Computed values

formula	space group	system	theory	remark	result
thermal ALD of Mo on Mo(111) using CpMo(CO)2(NO) followed by NH3	-	doses: 10 Pa for 2 s then 100 Pa for 10 s, with 5 s purges	a mean-field microkinetic model on r2SCAN+rVV10//rev-vdW-DF2 (worse than guessing on published processes)	this model missed its lab check; the precursor already loosens a ligand as it lands; the model has no sink for the precursor's carbon, so any that stays limits growth; saturation is unsure, as dense layers rebuild the surface; no growth of Mo, with solid C favoured; that may be false, as this functional puts deposition too far uphill	net growth per cycle (GPC) of Mo at 100 °C 0.00 atoms/nm²; net growth per cycle (GPC) of Mo at 200 °C 0.00 atoms/nm²
CoAl	#221	helium trapped by the cobalt vacancy, He with 8 Al and 6 Co neighbors, including vacancy formation, chemical potentials from gaseous He and pure Co	PBEsol on rescaled r2SCAN geometries	not checked against measurements; run without spin, though r2SCAN would give the crystal moments	solution energy E_sol excluding zero-point energy 2.95 eV; E_sol incl. r2SCAN ZPE 3.05 eV
low-cristobalite SiO2(101) (single-silanol coverage: 4.9 nm⁻²)	-	band of the symmetric Ge-O stretch of OH bonded to Ge (one mode per cell) at the reacting site before the step Ge-O-H* + HfCl4 → Ge-O-HfCl3* + HCl (earlier: GeCl4 binds at O-H and loses Cl as HCl, then H2O replaces the grafted group's Cl with OH, releasing HCl (three times)), in-plane cell area of 1.6 nm²	r2SCAN+rVV10	such values missed their lab check in r2SCAN+rVV10; less sure, as it couples to atoms that were held	harmonic frequency ω 705 cm^-1; ω_harm (D in place of H) 688 cm^-1
amorphous HfO2 with 6.7 OH/nm²	-	band of the O-H stretch of weakly hydrogen-bonded OH bonded to two Hf (the higher in wavenumber of 2 such; one mode per cell) at the reacting site before the step O-HfCl3* + H2O → O-HfCl2(OH)* + HCl (earlier: HfCl4 binds at O-H and loses Cl as HCl), in-plane cell area of 1.2 nm²	r2SCAN+rVV10	not checked against measurements; one small patch, and a learned potential made the glass	integrated IR absorption intensity per cell, polarised along the surface normal 2.1 km/mol
a-In–Ga–Zn–O with cation ratio In:Ga:Zn = 1:2:1	-	Ga atom (bonded to 4 O; 3.75 Å from the defect) at an O vacancy (charge 0; the missing O was bonded to 2 Ga and 2 Zn; nearest metals Ga at 1.3 Å, Zn at 1.8 Å, Zn at 2.0 Å, Ga at 2.4 Å and Ga at 3.2 Å)	LAK on r2SCAN geometries	such values missed their lab check; a learned potential made the glass; includes a lasting rearrangement of the glass	⁷¹Ga NMR quadrupolar coupling parameter C_Q 16.7 MHz
AlP	F-43m	Zn on Al's site at the P core of the 30° Shockley partial, Burgers vector 1/6⟨112⟩, line along ⟨110⟩, glide plane (111), core structure: glide set, with its core atoms paired along the line, one defect per 15.5 Å of line	HSE06 on r2SCAN geometries	not checked against measurements	most stable charge state at the dislocation core with the Fermi level at mid-gap -1 e; equilibrium charge state q in the bulk for E_F = E_VBM + E_g/2 -1 e; charge transition level ε(0/-1) in the bulk, relative to the VBM 0.19 eV
antipolar orthorhombic (Pbca) ZrO2	-	clamped to the polar phase's (011) plane at +2% biaxial strain, in its own lowest orientation	r2SCAN+rVV10	-	crystal volume per cation-sublattice site 34.50 Å^3; (σ_xx + σ_yy)/2 with z along the plane normal, tensile positive 8.5 GPa
wurtzite AlN	P63mc	Li on Al's site next to interstitial H, charge -1, C3v symmetry	HSE06 at r2SCAN's lattice	-	H–N bond length at the defect 1.011 Å; H···N distance from the defect H atom to the nearest acceptor it points toward 2.567 Å; Li–H bond length at the defect 1.757 Å
rutile (TiO2)	-	Ru_{Ti} center, spin-polarized, total moment 1 μB at charge state -1 and 0 μB at charge state -2	DD-r2SCAN	depends on the cell's size; such values missed their lab check	energy released on relaxing charge state -1 from the equilibrium geometry of charge state -2 to its own 0.52 eV; Huang-Rhys parameter for charge state -1, from the relaxed geometry of charge state -2 10; effective phonon frequency ħΩ for charge state -1 in the -1/-2 configuration coordinate diagram 35 meV; energy released on relaxing charge state -2 from the equilibrium geometry of charge state -1 to its own 0.49 eV; Huang-Rhys parameter for charge state -2, from the relaxed geometry of charge state -1 9.6; effective phonon frequency ħΩ for charge state -2 in the -1/-2 configuration coordinate diagram 33 meV
bare β-Ga2O3 (010) surface	-	F atom (in F5W; bonded to W, and to Ga of the surface; F-W 2.28 Å, F-surface Ga 1.84 Å) of reacted WF6 (split into F5W (on Ga and O) and F (on Ga)), surface coverage 0.73 nm⁻²	r2SCAN+rVV10	the surface is metastable, as it has a lower form; other products may be lower	vertical distance above the highest heavy atom of the adsorbate-free surface 1.6 Å
anion-doped polar o-ZrO2 with 3.12% of the anion sites occupied by N and 1.56% of the O sites vacant as charge compensation	-	biaxially strained (+2%) (111) film, Zr32O61N2 cell, single-domain polarization reversal passing through the tetragonal phase	r2SCAN+rVV10	not checked against measurements; the tetragonal structure is distorted	ΔE(reversed − initial), same dopant site occupancy 6.8 meV per formula unit; P_s along c (ΔP/2) 43.2 μC cm⁻²; spontaneous polarization P_s perpendicular to the film plane 24.5 μC cm⁻²
clean (110) facet of In0.5Ga0.5As	-	etch step *Ga + *AsH2 + HF(g) → *Ga-F + AsH3(g) (HF turning AsH2 into AsH3, with its F going to Ga; once the site has reacted with 2 HF), simulation cell of 1.46 nm²	r2SCAN+rVV10	not checked against measurements; other bonds change too; the alloy is an ordered stand-in	rxn energy (sep. reactants → sep. products, best site found) 0.14 eV
reaction Ru(dmpd)2* → Ru(dmpd)* + dmpd* on Ru(0001)	-	dmpd: 2,4-dimethylpentadienyl	RPBE//rev-vdW-DF2	the path may rise further; only an estimate, as no saddle converged	E_TS relative to the gas-phase reactant 1.32 eV
Ge dangling bond with two Ge and one Si back-bond near the SiO2/Si0.25Ge0.75(001) interface, the Si0.25Ge0.75 relaxed	-	0.5 Å into the Si0.25Ge0.75 from interface 2, total charge 0, reaction: Ge• + H2O → Ge-OH + H	r2SCAN+rVV10	one path at one site in one model; the released atom ends up bonded, not free; an end point may not be fully relaxed; the path dips below its end; not checked against measurements	energy of the final state with respect to the neutral dangling bond plus free H2O 1.10 eV
Ta–O bond cleavage in TaO(OH)2-OTaO(OH)2 (a cluster model of Ta2O5) by HF in aqueous solution	-	etchant at 1 mol/L, no additional explicit waters, path with prior binding of the new group to the metal	PBE0-D3(BJ)/SMD//B3LYP-D4	this method missed its lab check; the change with temperature is unreliable; the metal has fewer neighbors than in many solids, so may react far more easily than its film; the metal may hold too few waters; ωB97M-V's barriers on metals are below measured ones; forms with a further bridge, which can be much lower, were left out	per-bond log10 TST rate (rate in s⁻¹) for 1 M etchant at T = 80 °C 3.4
wurtzite GaN	-	(Sc_{Ga}–N_{i}) defect complex, charge -1, C1 symmetry, local vibrational mode: the highest of 5, an asymmetric N-N-Ga stretch	r2SCAN	the structure may be metastable in r2SCAN	harmonic wavenumber shift Δν for ¹⁵N-for-¹⁴N substitution at the defect's nitrogen atom -24.0 cm^-1; harmonic mode shift Δν on ¹⁵N labelling of one ¹⁴N site 1.45 Å away from the defect N -11.1 cm^-1
gaseous NbHEt4	-	name: tetraethylhydridoniobium	ωB97X-D3(BJ)	-	distance from central Nb to ligand H 1.745 Å; length of the shortest bond between central Nb and ligand C 2.135 Å; largest Nb–C separation between centre and ligand 2.176 Å; smallest C–Nb–C bond angle 86 deg; widest C–Nb–C angle 136 deg; smallest C–Nb–H bond angle 74 deg
bare (110) surface of rutile SnO2	-	etch step CHF3(g) → CF2 (near the surface, with no covalent bond to it) + F (on 1 Sn) + H (on 1 O) (CHF3 breaking its C-F bond), simulation cell of 1.29 nm²	HSE06-D3(BJ)//r2SCAN+rVV10	other bonds change too; sensitive to the slab's thickness	calculated band gap of the thin slab at the transition state, including surface states 2.44 eV
NiSi	#62	Rh randomly substituted for Ni, mean over directions with stationary atoms, defect-to-lattice-site ratio 3.1:100, or 6% of the nickel positions	PBEsol + Kubo-Greenwood	the extrapolation to zero broadening is over 20% unsure	ρ_0 10.5 μΩ·cm; ρ_res/c (c = defect concentration) 3.4 μΩ cm per % of sites
NbB2	#191	Os_{B} center	r2SCAN	-	partial charge on osmium from Bader analysis -1.36 e; μ(Os) 0 μB; relaxation volume 16.1 Å^3; minimum Os-B distance 1.99 Å
diamond cubic Si	-	(Au_{Si}–Na_{i}) defect complex, charge -2, atom: Na with 9 Si at 2.52 to 2.76 Å and 1 Au at 2.55 Å, part of the defect	HSE06 ΔSCF on r2SCAN geometries	such values missed their lab check, which had only other elements; one k-point can split like atoms by about 0.3 eV	ΔE_B(Na 1s) relative to Na_i (q = +1) -1.71 eV
a shorted capacitor of polar (Pca21) Hf0.5Zr0.5O2 (001) between O-ended RuO2(100) electrodes	-	8 cation planes thick, ordered alloy, rutile RuO2 strained to fit the film, abrupt single-domain model, polarization counted from cubic fluorite, with 1/2 O removed and 1/2 F added for each outermost cation at its top interface, polarized toward the top interface	r2SCAN+rVV10	not checked against measurements; an electrode reconstructed	out-of-plane electric field in the film (negative when opposite to the polarization) -7.9 MV/cm
the reaction Hf(N(CH3)2)(NH3)(Cp)* → Hf(N(CH3)2)(Cp)* + NH3* on Hf/N-terminated HfN(100)	-	-	harmonic transition-state theory on rev-vdW-DF2	this method missed its lab check on barriers	log10 of the forward rate constant in s⁻¹ at 200 °C 11.0; log10 of the forward rate constant in s⁻¹ at 300 °C 11.5; log10 of the forward rate constant in s⁻¹ at 400 °C 11.7; log10 of the reverse rate constant in s⁻¹ at 300 °C, per site at unit coverages 2.6
amorphous In-Ga mixed oxide with a molar In-to-Ga ratio of 2:1	-	O atom (bonded to 2 In and 1 Ga; 3.11 Å from the defect) at an O vacancy holding one H (charge -1; as H on metal; the missing O was bonded to 1 In and 2 Ga; nearest metals Ga at 1.7 Å, Ga at 1.9 Å, In at 1.9 Å, In at 3.2 Å and In at 3.3 Å)	r2SCAN	not checked against measurements; a learned potential made the glass; it may ionize in a larger cell; metals trap two of the electrons, and in HSE06 such forms are almost never as stable as charge +1; without the cell's charged background, about 0.2 eV higher per unit of positive charge; with the core hole its sign may differ	ΔE_B(O 1s, initial state) with respect to the pristine-film O average -0.36 eV; initial-state O 1s core-level binding energy shift relative to the same atom in the defect-free structure -0.29 eV